## AlB2-type MgB$_{2}$, Ga$_{\mathrm{B}}$ defect, 1 in 48
DFT (LDA) results
near-Fermi-level density of states (DOS, window half-width ≈ 0.4 eV): 0.225 states/eV per atom

## LaIr$_{3}$Zn$_{2}$ (space group P6/mmm, #191), Vac$_{\mathrm{Ir}}^{×}$ defect, 36-atom cell
HISS results
near-Fermi-level density of states (DOS, window half-width ≈ 0.4 eV): 0.422 states/eV per atom

## HfZr$_{5}$N$_{6}$ (space group P$\bar{6}$m2, #187), Pb$_{\mathrm{Zr}}$ defect (site 1 of 3), 1 in 20
hybrid DFT (HSE06) results
near-Fermi-level density of states (DOS, window half-width ≈ 0.4 eV): 0.210 states/eV per atom

## LaAg$_{4}$Zn$_{8}$ (space group C2/m, #12), Vac$_{\mathrm{Ag}}^{×}$ defect (site 1 of 2), 26-atom cell
hybrid DFT (HSE06) results
near-Fermi-level density of states (DOS, window half-width ≈ 0.4 eV): 0.414 states/eV per atom

## Mg$_{2}$B (space group P$\bar{3}$m1, #164), Ga$_{\mathrm{B}}$ defect, 1 in 18
r²SCAN+SOC results
near-Fermi-level density of states (DOS, window half-width ≈ 0.4 eV): 0.291 states/eV per atom

## Mg$_{2}$Pd$_{3}$Sb (space group P$\bar{3}$m1, #164)
vdW-DF3-opt1 results
near-Fermi-level density of states (DOS, window half-width ≈ 0.4 eV): 0.346 states/eV per atom

## YMn4Al8 (space group I4/mmm)
hybrid DFT (HSE06) results
near-Fermi-level density of states (DOS, window half-width ≈ 0.4 eV): 0.316 states/eV per atom

## LaScAl$_{2}$ (space group Fm$\bar{3}$m, #225)
r²SCAN+SOC results
near-Fermi-level density of states (DOS, window half-width ≈ 0.4 eV): 0.450 states/eV per atom